{"formula": "La-Ag compound La5Ag4", "sg": "C2/m", "xc": "rMS-RPBEl", "density of states within about 0.2 eV of the Fermi energy [states/eV per atom]": 1.234}
{"formula": "AlB2-type vanadium diboride (10-11) surface", "sg": "P6/mmm", "case": "3.9 Å thick film", "xc": "LDA", "density of states within about 0.2 eV of the Fermi energy [states/eV per atom]": 0.354}
{"formula": "La-Ag-Al compound La3Ag2Al4", "sg": "C2/m", "case": "(110) surface, 8.5 Å thick film", "xc": "r²SCAN", "density of states within about 0.2 eV of the Fermi energy [states/eV per atom]": 0.692}
{"formula": "barium silver gallium germanide BaAgGaGe2", "sg": "I-4m2", "xc": "optB86b-vdW", "density of states within about 0.2 eV of the Fermi energy [states/eV per atom]": 0.295}